{"compound": "baddeleyite-type hafnium oxide", "system": "iron diffusing interstitially, path: the lowest for long-range travel within one plane, charge 0", "method": "r²SCAN", "remark": "the supercell may bias an open shell's anisotropy; not checked against measurements", "migration barrier at a hydrostatic volumetric strain of -1.5% [eV]": 2.480, "migration barrier at a hydrostatic volumetric strain of +1.5% [eV]": 2.232, "activation energy for migration under -2% biaxial strain in the (001) plane [eV]": 2.682, "E_m under [100] uniaxial stress at -1% strain [eV]": 2.377, "E_m under [100] uniaxial stress at +1% strain [eV]": 2.336}
{"compound": "HfZrO4", "space_group": "Pc", "system": "Cr migration by the interstitial mechanism, an ordered alloy, path: the lowest for long-range travel along one line, charge 0", "method": "r²SCAN", "remark": "a change of spin could lower the barrier; a rival form or path lies close; the supercell may bias an open shell's anisotropy; not checked against measurements", "migration barrier at a hydrostatic volumetric strain of -1.5% [eV]": 2.599, "migration barrier at a hydrostatic volumetric strain of +1.5% [eV]": 2.363, "activation energy for migration under -2% biaxial strain in the (001) plane [eV]": 2.817, "activation energy for migration under +2% biaxial strain in the (001) plane [eV]": 2.076, "E_m under [100] uniaxial stress at -1% strain [eV]": 2.583, "E_m under [100] uniaxial stress at +1% strain [eV]": 2.370}
{"compound": "wurtzite aluminum nitride", "system": "tantalum diffusing interstitially, path: the lowest for long-range travel within one plane, charge +2", "method": "r²SCAN", "remark": "the supercell may bias an open shell's anisotropy; not checked against measurements", "migration barrier at a hydrostatic volumetric strain of -1.5% [eV]": 1.564, "migration barrier at a hydrostatic volumetric strain of +1.5% [eV]": 1.587, "activation energy for migration under -2% biaxial strain in the (001) plane [eV]": 1.598, "activation energy for migration under +2% biaxial strain in the (001) plane [eV]": 1.488, "E_m under [100] uniaxial stress at -1% strain (most favourable orientation) [eV]": 1.543, "E_m under [100] uniaxial stress at +1% strain (most favourable orientation) [eV]": 1.516}
{"compound": "hafnon (hafnium silicate)", "system": "gallium diffusing interstitially, path: the lowest for long-range travel along one line, charge +1", "method": "r²SCAN", "remark": "not checked against measurements", "migration barrier at a hydrostatic volumetric strain of -1.5% [eV]": 0.164, "migration barrier at a hydrostatic volumetric strain of +1.5% [eV]": 0.099, "activation energy for migration under -2% biaxial strain in the (001) plane [eV]": 0.236, "activation energy for migration under +2% biaxial strain in the (001) plane [eV]": 0.043}
{"compound": "alpha-quartz silica", "space_group": "P3_221", "system": "calcium diffusing interstitially, path: the lowest for long-range travel along one line, charge +2", "method": "r²SCAN", "remark": "not checked against measurements", "migration barrier at a hydrostatic volumetric strain of -1.5% [eV]": 0.182, "migration barrier at a hydrostatic volumetric strain of +1.5% [eV]": 0.164, "activation energy for migration under -2% biaxial strain in the (001) plane [eV]": 0.239, "activation energy for migration under +2% biaxial strain in the (001) plane [eV]": 0.128, "E_m under [100] uniaxial stress at -1% strain (most favourable orientation) [eV]": 0.199, "E_m under [100] uniaxial stress at +1% strain (most favourable orientation) [eV]": 0.141}
{"compound": "zinc-blende silicon carbide", "system": "helium diffusing interstitially, path: the lowest for long-range travel, charge 0", "method": "r²SCAN", "remark": "not checked against measurements", "migration barrier at a hydrostatic volumetric strain of -1.5% [eV]": 1.603, "migration barrier at a hydrostatic volumetric strain of +1.5% [eV]": 1.525, "diffusion barrier with -2% equibiaxial strain applied in the (001) plane (most favourable orientation) [eV]": 1.622, "diffusion barrier with +2% equibiaxial strain applied in the (001) plane (most favourable orientation) [eV]": 1.482, "E_m under [110] uniaxial stress at -1% strain (most favourable orientation) [eV]": 1.539, "E_m under [110] uniaxial stress at +1% strain (most favourable orientation) [eV]": 1.503}
{"compound": "hexagonal La2O3", "space_group": "P-3m1", "system": "C migration by the vacancy mechanism, path: the lowest for long-range travel within one plane, on O's site, paired with a vacancy of O, charge 0", "method": "r²SCAN", "remark": "a rival form or path lies close; not checked against measurements", "migration barrier at a hydrostatic volumetric strain of -1.5% [eV]": 0.882, "migration barrier at a hydrostatic volumetric strain of +1.5% [eV]": 0.966, "activation energy for migration under -2% biaxial strain in the (001) plane [eV]": 0.872, "activation energy for migration under +2% biaxial strain in the (001) plane [eV]": 0.936, "E_m under [100] uniaxial stress at -1% strain (most favourable orientation) [eV]": 0.910, "E_m under [100] uniaxial stress at +1% strain (most favourable orientation) [eV]": 0.937}
{"compound": "rock-salt TiN", "space_group": "Fm-3m", "system": "Pt migration by the vacancy mechanism, path: the lowest for long-range travel, on Ti's site, paired with a vacancy of Ti", "method": "GGA-PBEsol", "remark": "a rival form or path lies close; not checked against measurements", "migration barrier at a hydrostatic volumetric strain of -1.5% [eV]": 4.001, "migration barrier at a hydrostatic volumetric strain of +1.5% [eV]": 3.664, "diffusion barrier with -2% equibiaxial strain applied in the (001) plane (most favourable orientation) [eV]": 4.024, "diffusion barrier with +2% equibiaxial strain applied in the (001) plane (most favourable orientation) [eV]": 3.269, "E_m under [100] uniaxial stress at -1% strain (most favourable orientation) [eV]": 3.837, "E_m under [100] uniaxial stress at +1% strain (most favourable orientation) [eV]": 3.714}
{"compound": "β-Ga2O3", "space_group": "C2/m", "system": "C migration by the interstitial mechanism, path: the lowest for long-range travel along one line, charge +4", "method": "r²SCAN", "remark": "a rival form or path lies close; not checked against measurements", "migration barrier at a hydrostatic volumetric strain of -1.5% [eV]": 1.420, "migration barrier at a hydrostatic volumetric strain of +1.5% [eV]": 1.434, "activation energy for migration under -2% biaxial strain in the (001) plane [eV]": 1.452, "activation energy for migration under +2% biaxial strain in the (001) plane [eV]": 1.443, "E_m under [100] uniaxial stress at -1% strain [eV]": 1.420, "E_m under [100] uniaxial stress at +1% strain [eV]": 1.433}
{"compound": "fluorite-type cobalt disilicide", "system": "vacancy-mediated phosphorus diffusion on the silicon sublattice, path: the lowest for long-range travel", "method": "GGA-PBEsol", "remark": "a rival form or path lies close; not checked against measurements", "migration barrier at a hydrostatic volumetric strain of -1.5% [eV]": 2.130, "migration barrier at a hydrostatic volumetric strain of +1.5% [eV]": 2.015, "diffusion barrier with -2% equibiaxial strain applied in the (001) plane (most favourable orientation) [eV]": 1.947, "diffusion barrier with +2% equibiaxial strain applied in the (001) plane (most favourable orientation) [eV]": 1.695, "E_m under [100] uniaxial stress at -1% strain (most favourable orientation) [eV]": 1.982, "E_m under [100] uniaxial stress at +1% strain (most favourable orientation) [eV]": 2.013}
{"compound": "monoclinic zirconia", "system": "hydrogen diffusing interstitially, path: the lowest for long-range travel within one plane, charge -1", "method": "r²SCAN", "remark": "not checked against measurements", "migration barrier at a hydrostatic volumetric strain of -1.5% [eV]": 1.480, "migration barrier at a hydrostatic volumetric strain of +1.5% [eV]": 1.484, "activation energy for migration under +2% biaxial strain in the (001) plane [eV]": 1.477, "E_m under [100] uniaxial stress at -1% strain [eV]": 1.452, "E_m under [100] uniaxial stress at +1% strain [eV]": 1.520}
{"compound": "bixbyite indium oxide", "space_group": "Ia-3", "system": "arsenic diffusing interstitially, path: the lowest for long-range travel, charge +3", "method": "r²SCAN", "remark": "a rival form or path lies close; not checked against measurements", "migration barrier at a hydrostatic volumetric strain of -1.5% [eV]": 1.673, "migration barrier at a hydrostatic volumetric strain of +1.5% [eV]": 1.543, "E_m under [110] uniaxial stress at -1% strain (most favourable orientation) [eV]": 1.625, "E_m under [110] uniaxial stress at +1% strain (most favourable orientation) [eV]": 1.594}
{"compound": "CuAu-type InGaAs2", "system": "hafnium diffusing interstitially, an ordered alloy, path: the lowest for long-range travel within one plane, charge +2", "method": "r²SCAN", "remark": "a rival form or path lies close; not checked against measurements", "migration barrier at a hydrostatic volumetric strain of -1.5% [eV]": 1.082, "migration barrier at a hydrostatic volumetric strain of +1.5% [eV]": 1.174, "activation energy for migration under -2% biaxial strain in the (001) plane [eV]": 1.000, "activation energy for migration under +2% biaxial strain in the (001) plane [eV]": 1.207, "minimum hopping barrier among orientations at ε = -1%, uniaxial stress σ ∥ [100] (indices of the tetragonal cell) [eV]": 1.101, "minimum hopping barrier among orientations at ε = +1%, uniaxial stress σ ∥ [100] (indices of the tetragonal cell) [eV]": 1.145}
{"compound": "bcc tantalum", "system": "vacancy-mediated aluminum diffusion on the tantalum sublattice, path: the lowest for long-range travel", "method": "GGA-PBEsol", "remark": "a rival form or path lies close; this method missed its lab check", "migration barrier at a hydrostatic volumetric strain of -1.5% [eV]": 0.801, "migration barrier at a hydrostatic volumetric strain of +1.5% [eV]": 0.786, "diffusion barrier with -2% equibiaxial strain applied in the (110) plane (most favourable orientation) [eV]": 0.750, "diffusion barrier with +2% equibiaxial strain applied in the (110) plane (most favourable orientation) [eV]": 0.690, "E_m under [100] uniaxial stress at -1% strain (most favourable orientation) [eV]": 0.799, "E_m under [100] uniaxial stress at +1% strain (most favourable orientation) [eV]": 0.804}